Within WC, rhombohedral chromium(III) selenide (remark: doubtful) is found to have a density of states within about 0.2 eV of the Fermi energy of 0.185 states/eV per atom and a spin polarisation near the Fermi level of 98.43 %.

Within rSCAN, titanium nitride (TiN) is found to have a density of states within about 0.2 eV of the Fermi energy of 0.409 states/eV per atom and a mean Fermi speed of 7.277 10⁵ m/s.

trigonal B2 In2 N3 P1 (P3m1, No. 156) was studied in PBE+D3(BJ), where its density of states within about 0.2 eV of the Fermi energy equals 0.275 states/eV per atom.

Within DFT (PBE), tetragonal Al4 Ni1 Ru1 (I4/mmm, No. 139) is found to have a density of states within about 0.2 eV of the Fermi energy of 0.452 states/eV per atom.

orthorhombic Si4 V1 W1 (Cmmm, No. 65) was studied in DFT (LDA), where its density of states within about 0.2 eV of the Fermi energy equals 0.324 states/eV per atom.

Within WC, tetragonal NbRu is found to have a density of states within about 0.2 eV of the Fermi energy of 1.180 states/eV per atom and a mean Fermi speed of 4.641 10⁵ m/s.

tetragonal Nb1 O4 W1 (I-4m2, No. 119) was studied in vdW-DF-C09, where its density of states within about 0.2 eV of the Fermi energy equals 0.233 states/eV per atom.

monoclinic Pd3 Pt1 Si4 (Pm, No. 6) (+3.6% (010) biaxial strain) was studied in AM05, where its density of states within about 0.2 eV of the Fermi energy equals 0.285 states/eV per atom.